## Ti4Nb3Al9 (P4/mmm), V substituting for Ti (site 2 of 3), 1 in 8
optB88-vdW results
mean density of states in a window of roughly ±0.4 eV centred on EF: 0.630 states/eV per atom

## Hf5Al2C3 (#166), Ta_Hf defect (site 1 of 3), dopant: Ta, 20%
PW91 results
mean density of states in a window of roughly ±0.4 eV centred on EF: 0.312 states/eV per atom

## FeIr3 (#221), neutral V_Ir defect, periodic cell with 32 atoms
DFT-PBEsol results
remark: doubtful
mean density of states in a window of roughly ±0.4 eV centred on EF: 1.105 states/eV per atom
DOS spin polarization near EF: -0.70 %
net μ_spin per cell: 0.278 μB
largest local magnetic moment (spin contribution): 2.288 μB

## TiIrO4 (#65), N_O defect (next to 1 Ir and 2 Ti), on 1 of 16 sublattice sites
DFT-PBE results
mean density of states in a window of roughly ±0.4 eV centred on EF: 0.387 states/eV per atom

## Al4Hf2C5 (#166)
MS2 results
mean density of states in a window of roughly ±0.4 eV centred on EF: 0.136 states/eV per atom

## AlB3P2Sb2 (#35), Ge_B defect (next to 2 P and 2 Sb), on 1 of 12 sublattice sites
optB88-vdW results
mean density of states in a window of roughly ±0.4 eV centred on EF: 0.101 states/eV per atom

## zirconium carbosulfide MAX phase, neutral V_Zr defect, periodic cell with 32 atoms
DFT-r2SCAN results
mean density of states in a window of roughly ±0.4 eV centred on EF: 0.253 states/eV per atom

## InCu3O2 (R-3m)
PW91 results
mean density of states in a window of roughly ±0.4 eV centred on EF: 0.105 states/eV per atom

## NbW3Se8 (P-6m2), neutral W vacancy (site 2 of 2), 36-atom cell
r2SCAN+rVV10 results
mean density of states in a window of roughly ±0.4 eV centred on EF: 0.445 states/eV per atom

## TiMoS4 (#187)
PBE+D3(BJ) results
mean density of states in a window of roughly ±0.4 eV centred on EF: 0.219 states/eV per atom

## PtSTe (#8), As_Te defect (site 2 of 3), on 1 of 12 sublattice sites
DFT-PBEsol results
mean density of states in a window of roughly ±0.4 eV centred on EF: 0.272 states/eV per atom

## PdTe (P42/m), neutral Pd interstitial, 32-atom cell
DFT-PBEsol results
mean density of states in a window of roughly ±0.4 eV centred on EF: 0.391 states/eV per atom

## A15 Ta3Si (Pm-3n), Bi substituting for Si, 25% Bi
DFT-PBEsol results
mean density of states in a window of roughly ±0.4 eV centred on EF: 0.725 states/eV per atom

## Au5As (#155)
DFT-PBEsol results
mean density of states in a window of roughly ±0.4 eV centred on EF: 0.353 states/eV per atom

## Ni4Al2BiSb (#6)
DFT (LDA) results
mean density of states in a window of roughly ±0.4 eV centred on EF: 0.413 states/eV per atom
ΔH_mix relative to Ni2AlBi (Pmn21) and Ni2AlSb (Pmn21): 9.982 meV per atom

## Na3N (sodium nitride) (#191), O_N defect, dopant: O, 25%
DFT-r2SCAN results
mean density of states in a window of roughly ±0.4 eV centred on EF: 0.118 states/eV per atom